First-principles data

When the second transition state in the aqueous cleavage of the Si-Si bond of Si(OH)3-SiH2OH (a cluster model of silicon) by F⁻ (3 further explicit waters, etchant at 1 mol/L, associative path; at this point: Si-Si breaks) is calculated with ωB97M-V/SMD//B3LYP-D4, the Wiberg bond index (WBI) for the Si-Si bond to the departing group is 0.28, the partial charge on the central Si from IAO population analysis is 1.88 e and the net atomic charge of the leaving Si from IAO population analysis is 0.22 e.